Calculated properties

Crystal	Symmetry	Theory	Result
hexagonal KZnP	P-6m2, #187	r2SCAN+rVV10	K 3p orbital occupancy per atom 6.0; centroid of the occupied K 3p PDOS (E_VBM = 0) -14.54 eV; Zn 3d orbital occupancy per atom 10; centroid of the occupied Zn 3d PDOS (E_VBM = 0) -7.12 eV; P 3p orbital occupancy per atom 4.7; centroid of the occupied P 3p PDOS (E_VBM = 0) -2.19 eV
orthorhombic Ba2MgPd2Al	Ibam, #72	r2SCAN+rVV10	Ba 5p orbital occupancy per atom 6.0; centroid of the occupied Ba 5p PDOS (EF = 0) -14.12 eV; Pd 4d orbital occupancy per atom 9.6; centroid of the occupied Pd 4d PDOS (EF = 0) -3.30 eV; Al 3p orbital occupancy per atom 2.4; centroid of the occupied Al 3p PDOS (EF = 0) -2.98 eV
triclinic LiNb2OTe4Cl10	P1, #1	r2SCAN+rVV10	Nb 4d orbital occupancy per atom 2.9; centroid of the occupied Nb 4d PDOS (EF = 0) -5.48 eV; O 2p orbital occupancy per atom 4.7; centroid of the occupied O 2p PDOS (EF = 0) -5.84 eV; Te 5s orbital occupancy per atom 1.9; centroid of the occupied Te 5s PDOS (EF = 0) -11.59 eV
orthorhombic Y6AlSi2	Immm, #71	r2SCAN meta-GGA	Y 4d orbital occupancy per atom 2.0; centroid of the occupied Y 4d PDOS (EF = 0) -1.53 eV; Al 3p orbital occupancy per atom 2.5; centroid of the occupied Al 3p PDOS (EF = 0) -1.62 eV; Si 3p orbital occupancy per atom 3.1; centroid of the occupied Si 3p PDOS (EF = 0) -2.57 eV
ScGa3	P63/mmc	r2SCAN meta-GGA	Sc 3d orbital occupancy per atom 2.0; centroid of the occupied Sc 3d PDOS (EF = 0) -2.19 eV; Ga 4s orbital occupancy per atom 1.1; centroid of the occupied Ga 4s PDOS (EF = 0) -6.32 eV; Ga 4p orbital occupancy per atom 2.1; centroid of the occupied Ga 4p PDOS (EF = 0) -3.92 eV
monoclinic RbKGeSeS2	C2/m, #12	r2SCAN+rVV10	Rb 4p orbital occupancy per atom 6.0; centroid of the occupied Rb 4p PDOS (E_VBM = 0) -10.15 eV; K 3p orbital occupancy per atom 6.0; centroid of the occupied K 3p PDOS (E_VBM = 0) -12.93 eV; Ge 4s orbital occupancy per atom 1.2; centroid of the occupied Ge 4s PDOS (E_VBM = 0) -9.58 eV
monoclinic FrMoBr6	C2/c, #15	r2SCAN+U+rVV10	Mo 4d orbital occupancy per atom 4.6; Br 4p orbital occupancy per atom 5.3; centroid of the occupied Br 4p PDOS (E_VBM = 0) -1.76 eV
monoclinic ZnBeTe2	Cm, #8	r2SCAN+rVV10	Zn 3d orbital occupancy per atom 10; centroid of the occupied Zn 3d PDOS (E_VBM = 0) -7.06 eV; Te 5s orbital occupancy per atom 1.6; centroid of the occupied Te 5s PDOS (E_VBM = 0) -11.37 eV; Te 5p orbital occupancy per atom 4.6; centroid of the occupied Te 5p PDOS (E_VBM = 0) -2.78 eV
hexagonal TiFe6Sn6	P6/mmm, #191	r2SCAN meta-GGA	Ti 3d orbital occupancy per atom 3.1; centroid of the occupied Ti 3d PDOS (EF = 0) -1.24 eV; Fe 3d orbital occupancy per atom 6.8; centroid of the occupied Fe 3d PDOS (EF = 0) -2.82 eV; Sn 5s orbital occupancy per atom 1.5; centroid of the occupied Sn 5s PDOS (EF = 0) -7.98 eV
Sc2WIr5B2	P4/mbm	r2SCAN meta-GGA	B 2p orbital occupancy per atom 2.6; centroid of the occupied B 2p PDOS (EF = 0) -5.25 eV
cubic La4MgIr	F-43m, #216	r2SCAN meta-GGA	La 5d orbital occupancy per atom 2.3; centroid of the occupied La 5d PDOS (EF = 0) -1.43 eV; La 4f orbital occupancy per atom 0.1; centroid of the occupied La 4f PDOS (EF = 0) -1.51 eV; Ir 5d orbital occupancy per atom 7.9; centroid of the occupied Ir 5d PDOS (EF = 0) -2.72 eV
tetragonal CrRu3Ga2	P4/mmm, #123	r2SCAN meta-GGA	Ga 4p orbital occupancy per atom 2.1; centroid of the occupied Ga 4p PDOS (EF = 0) -4.04 eV
triclinic C18H14BrN3O2S	P-1, #2	r2SCAN+rVV10	N 2p orbital occupancy per atom 3.5; centroid of the occupied N 2p PDOS (E_VBM = 0) -5.13 eV; S 3p orbital occupancy per atom 3.8; centroid of the occupied S 3p PDOS (E_VBM = 0) -3.98 eV; Br 4p orbital occupancy per atom 5.1; centroid of the occupied Br 4p PDOS (E_VBM = 0) -2.54 eV
Ac2N2Te	C2/c	r2SCAN meta-GGA	Ac 6d orbital occupancy per atom 1.7; centroid of the occupied Ac 6d PDOS (E_VBM = 0) -3.45 eV; Ac 5f orbital occupancy per atom 0.5; centroid of the occupied Ac 5f PDOS (E_VBM = 0) -3.02 eV; N 2p orbital occupancy per atom 3.5; centroid of the occupied N 2p PDOS (E_VBM = 0) -4.10 eV
Ca3Dy2UN6	C2/m	r2SCAN meta-GGA	Dy 5d orbital occupancy per atom 1.6; centroid of the occupied Dy 5d PDOS (E_VBM = 0) -1.74 eV; U 6d orbital occupancy per atom 2.0; centroid of the occupied U 6d PDOS (E_VBM = 0) -2.29 eV; U 5f orbital occupancy per atom 2.6; centroid of the occupied U 5f PDOS (E_VBM = 0) -0.97 eV
IrV2S6	P-1	r2SCAN+rVV10	Ir 5d orbital occupancy per atom 7.4; centroid of the occupied Ir 5d PDOS (E_VBM = 0) -3.67 eV; V 3d orbital occupancy per atom 3.7; centroid of the occupied V 3d PDOS (E_VBM = 0) -2.68 eV; S 3p orbital occupancy per atom 4.4; centroid of the occupied S 3p PDOS (E_VBM = 0) -3.33 eV
C19H14O2	P-1	r2SCAN+rVV10	C 2p orbital occupancy per atom 2.8; centroid of the occupied C 2p PDOS (E_VBM = 0) -4.69 eV; H 1s orbital occupancy per atom 0.7; centroid of the occupied H 1s PDOS (E_VBM = 0) -5.75 eV; O 2p orbital occupancy per atom 4.5; centroid of the occupied O 2p PDOS (E_VBM = 0) -4.71 eV
cubic Y4IrIn	F-43m, #216	r2SCAN meta-GGA	Y 4d orbital occupancy per atom 2.0; centroid of the occupied Y 4d PDOS (EF = 0) -1.66 eV; Ir 5d orbital occupancy per atom 8.1; centroid of the occupied Ir 5d PDOS (EF = 0) -2.74 eV; In 5s orbital occupancy per atom 1.1; centroid of the occupied In 5s PDOS (EF = 0) -5.74 eV
YBCO-247 (Ba4Y2Cu7O15)	-	r2SCAN meta-GGA	O 2p orbital occupancy per atom 5.1; centroid of the occupied O 2p PDOS (EF = 0) -2.95 eV
C12H8N2O6S	Pmn21	r2SCAN+rVV10	C 2p orbital occupancy per atom 2.9; centroid of the occupied C 2p PDOS (E_VBM = 0) -4.14 eV; H 1s orbital occupancy per atom 0.7; centroid of the occupied H 1s PDOS (E_VBM = 0) -5.13 eV; O 2p orbital occupancy per atom 4.5; centroid of the occupied O 2p PDOS (E_VBM = 0) -2.63 eV
AlCr2VO6	R3	r2SCAN+U	Al 3p orbital occupancy per atom 0.6; centroid of the occupied Al 3p PDOS (E_VBM = 0) -5.71 eV; Cr 3d orbital occupancy per atom 4.1; centroid of the occupied Cr 3d PDOS (E_VBM = 0) -2.96 eV; V 3d orbital occupancy per atom 3.1; centroid of the occupied V 3d PDOS (E_VBM = 0) -2.30 eV
C15H17N3O3S	P-1	r2SCAN+rVV10	C 2p orbital occupancy per atom 2.7; centroid of the occupied C 2p PDOS (E_VBM = 0) -5.79 eV; H 1s orbital occupancy per atom 0.7; centroid of the occupied H 1s PDOS (E_VBM = 0) -6.21 eV; O 2p orbital occupancy per atom 4.2; centroid of the occupied O 2p PDOS (E_VBM = 0) -4.95 eV
monoclinic Ti4V2Zn3C3	C2/c, #15	r2SCAN meta-GGA	C 2p orbital occupancy per atom 3.4; centroid of the occupied C 2p PDOS (EF = 0) -3.84 eV
orthorhombic Sc4BiSe2	Cmcm, #63	r2SCAN meta-GGA	Se 4p orbital occupancy per atom 4.7; centroid of the occupied Se 4p PDOS (EF = 0) -5.32 eV